First-principles data

1. In1 O4 Sb1 in Cmcm, No. 63, on the lattice of InAsO4: DD-PBE0 theoretical band gap 3.55 eV
2. Hf2 N3 Na1 in P3̄m1, No. 164: GW (G0W0 from PBE) theoretical smallest direct gap 3.548 eV
3. ordered Ba₃Mg₀.₅Zn₀.₅Se₄ in R32, No. 155: r²SCAN directionally averaged hole effective mass (harmonic mean) 0.632 m_0
4. In3Te4 in R-3m: r²SCAN+D3(BJ) frequency of the lowest Γ-point optical mode (negative values denote imaginary frequencies) 19.16 1/cm
5. Al2ZrO5 in Cmcm, +1% biaxial strain in the (001) plane, other dimensions held: HSE theoretical smallest direct gap 6.597 eV
6. ordered In₀.₂₅Ga₀.₂₅Al₀.₅P in P4̄m2, No. 115: vdW-DF3-opt2 theoretical smallest direct gap 1.575 eV
7. Fe1 Mn1 Pt2 in C2/m, No. 12: HISS (remark: doubtful: the cell isn't fully relaxed) theoretical band gap 0.00 eV
8. Ga3SbTe2 in P-3m1: rMS-RPBEl V/N 24.6 Å3/atom